Simulation summary

Within r²SCAN, orthorhombic CaYAg2Ga4 (No. 38) is found to have a mean Bader basin volume V_Bader of Ca of 13.7 Å³, a mean Bader basin volume V_Bader of Y of 16.4 Å³, a mean Bader basin volume V_Bader of Ag of 22.5 Å³ and a mean Bader basin volume V_Bader of Ga of 20.4 Å³. tetragonal Tl3Ge2Cl7 (No. 139) was studied in r2SCAN+rVV10, where its shortest Ge–Cl bond length equals 2.57 Å and its shortest Tl–Cl bond length equals 3.04 Å. monoclinic Ce2MnO2Te2 (No. 12) was studied in r²SCAN, where its occupation n_5d per Ce atom equals 1.5, its Ce 5d-band center vs. VBM (occupied states) equals -4.36 eV, its occupation n_4f per Ce atom equals 1.2, its Ce 4f-band center vs. VBM (occupied states) equals -0.38 eV, its occupation n_3d per Mn atom equals 5.3 and its Mn 3d-band center vs. VBM (occupied states) equals -3.63 eV. Within r²SCAN, rhombohedral SrMg2Au2Ge2 (No. 166) is found to have an ε_2 at 3 eV excluding the intraband (Drude) term of 9.9 and an ε_2 at 5 eV excluding the intraband (Drude) term of 7.8. WMo3Te6Se2 (P3m1) was studied in r2SCAN+rVV10, where its V_zz at the W nucleus equals -17.4 ×10²¹ V/m² and its W quadrupolar asymmetry parameter η_Q equals 0.00. Within r²SCAN, rhombohedral LiAmSe2 (No. 166) is found to have a free-carrier plasma energy without interband screening of 2.15 eV, a smallest eigenvalue of the unscreened plasma frequency tensor of 1.49 eV, a lowest plasmon excitation energy of 1.17 eV, a transparency bandwidth above the plasmon resonance of 0.00 eV, a solar absorptance α_s (opaque) of 76 % and a fraction of daylight transmitted by a 10-nm-thick film of 65 %. Within r²SCAN, SrMg2In2 (P4/nmm) is found to have a DOS at the Fermi level of 0.53 per eV per atom. monoclinic Au3In2Ga2 (No. 12) was studied in r²SCAN, where its ε_2 at 0.5 eV excluding the intraband (Drude) term equals 89, its ε_2 at 0.75 eV excluding the intraband (Drude) term equals 66, its ε_2 at 1 eV excluding the intraband (Drude) term equals 58, its ε_2 at 1.25 eV excluding the intraband (Drude) term equals 41, its ε_2 at 1.5 eV excluding the intraband (Drude) term equals 31 and its ε_2 at 2 eV excluding the intraband (Drude) term equals 22.